Calculations on substitutional As on the O site in corundum-type Ga2O3 (charge +5, As relaxed off the site, like an interstitial beside a vacancy, no free-carrier scattering, 1e20 defects/cm³) with PBEsol (partly with r2SCAN force constants) + T-matrix and Boltzmann transport (remark: the same calculation in r2SCAN missed its lab check on dopants that give free carriers; the defect's scattering is probably a little low) yield a mean defect scattering rate of 1.5 THz phonons of 210 ns⁻¹, a mean defect scattering rate of 2 THz phonons of 220 ns⁻¹, a mean defect scattering rate of 3 THz phonons of 330 ns⁻¹, a mean defect scattering rate of 4 THz phonons of 220 ns⁻¹, a mean defect scattering rate of 6 THz phonons of 250 ns⁻¹ and a mean defect scattering rate of 8 THz phonons of 260 ns⁻¹. Calculations on substitutional Ca on the Ga site in ZnInGaO4 (R3m, #160) (ordered model, charge -1, no free-carrier scattering, 1e20 defects/cm³) with HSE06 (partly with r2SCAN force constants) + T-matrix and Boltzmann transport (remark: the same calculation in r2SCAN missed its lab check on dopants that give free carriers; the defect's scattering is probably a little low; the real, disordered material conducts heat much less well) yield a mean defect scattering rate of 1.5 THz phonons of 0.72 ns⁻¹. Calculations on Cr on Mg's site in MgO (Fm-3m) (neutral, 4 unpaired electrons, 1e20 defects/cm³) with PBEsol (partly with r2SCAN force constants) + T-matrix and Boltzmann transport (remark: the same calculation in r2SCAN missed its lab check; leaves out scattering by the defect's spin or reorientation; sensitive to a small gap between the defect's levels) yield a mean defect scattering rate of 2 THz phonons of 0.97 ns⁻¹, a mean defect scattering rate of 3 THz phonons of 5.2 ns⁻¹, a mean defect scattering rate of 4 THz phonons of 19 ns⁻¹, a mean defect scattering rate of 6 THz phonons of 150 ns⁻¹, a mean defect scattering rate of 8 THz phonons of 64 ns⁻¹ and a mean defect scattering rate of 12 THz phonons of 77 ns⁻¹. Calculations on the H interstitial in rutile GeO2 (P42/mnm, #136) (charge +1, no free-carrier scattering, 1e20 defects/cm³) with r2SCAN + T-matrix and Boltzmann transport (remark: this method missed its lab check on dopants that give free carriers; the defect's scattering is probably a little low) yield a mean defect scattering rate of 1.5 THz phonons of 0.12 ns⁻¹, a mean defect scattering rate of 2 THz phonons of 0.35 ns⁻¹, a mean defect scattering rate of 3 THz phonons of 2.0 ns⁻¹, a mean defect scattering rate of 4 THz phonons of 8.7 ns⁻¹, a mean defect scattering rate of 6 THz phonons of 30 ns⁻¹ and a mean defect scattering rate of 8 THz phonons of 31 ns⁻¹. With r2SCAN + T-matrix and Boltzmann transport, we obtain for the Mg interstitial in zinc blende AlP (F-43m, #216) (charge +2, no free-carrier scattering, 1e20 defects/cm³) (remark: this method missed its lab check on dopants that give free carriers; the defect's scattering is probably a little low) a mean defect scattering rate of 1 THz phonons of 0.066 ns⁻¹, a mean defect scattering rate of 1.5 THz phonons of 0.40 ns⁻¹, a mean defect scattering rate of 2 THz phonons of 1.5 ns⁻¹, a mean defect scattering rate of 3 THz phonons of 13 ns⁻¹, a mean defect scattering rate of 4 THz phonons of 65 ns⁻¹ and a mean defect scattering rate of 6 THz phonons of 150 ns⁻¹. Calculations on substitutional Ba on the In site in bixbyite In2O3 (S6-symmetric In site, charge -1, no free-carrier scattering, 1e20 defects/cm³) with r2SCAN + T-matrix and Boltzmann transport (remark: this method missed its lab check on dopants that give free carriers; the defect's scattering is probably a little low) yield a mean defect scattering rate of 0.5 THz phonons of 0.039 ns⁻¹, a mean defect scattering rate of 1 THz phonons of 1.3 ns⁻¹, a mean defect scattering rate of 1.5 THz phonons of 31 ns⁻¹, a mean defect scattering rate of 2 THz phonons of 28 ns⁻¹, a mean defect scattering rate of 3 THz phonons of 73 ns⁻¹ and a mean defect scattering rate of 4 THz phonons of 64 ns⁻¹. With PBEsol (partly with r2SCAN force constants) + T-matrix and Boltzmann transport, we obtain for a substitutional Ba dopant in C (Fd-3m, #227) (charge -2, no free-carrier scattering, 1e20 defects/cm³) (remark: the same calculation in r2SCAN missed its lab check on dopants that give free carriers; from a small supercell, whose images affect the defect strongly) a mean defect scattering rate of 4 THz phonons of 220 ns⁻¹, a mean defect scattering rate of 6 THz phonons of 93 ns⁻¹, a mean defect scattering rate of 8 THz phonons of 48 ns⁻¹, a mean defect scattering rate of 12 THz phonons of 68 ns⁻¹, a mean defect scattering rate of 16 THz phonons of 150 ns⁻¹ and a mean defect scattering rate of 24 THz phonons of 180 ns⁻¹. Calculations on interstitial F in alpha-Al2O3 (R-3c) (charge +1, no free-carrier scattering, 1e20 defects/cm³) with r2SCAN + T-matrix and Boltzmann transport (remark: this method missed its lab check on dopants that give free carriers; the defect's scattering is probably a little low) yield a mean defect scattering rate of 2 THz phonons of 2.4 ns⁻¹, a mean defect scattering rate of 3 THz phonons of 20 ns⁻¹, a mean defect scattering rate of 4 THz phonons of 190 ns⁻¹, a mean defect scattering rate of 6 THz phonons of 150 ns⁻¹, a mean defect scattering rate of 8 THz phonons of 130 ns⁻¹ and a mean defect scattering rate of 12 THz phonons of 140 ns⁻¹. With r2SCAN + T-matrix and Boltzmann transport, we obtain for substitutional Pd on the Zn site in wurtzite ZnO (charge +1, 3 unpaired electrons, no free-carrier scattering, 1e20 defects/cm³) (remark: this method missed its lab check on dopants that give free carriers; the defect's scattering is probably a little low; leaves out scattering by the defect's spin or reorientation; the longest shear waves are probably too slow) a mean defect scattering rate of 0.5 THz phonons of 0.043 ns⁻¹ and a mean defect scattering rate of 1 THz phonons of 0.78 ns⁻¹.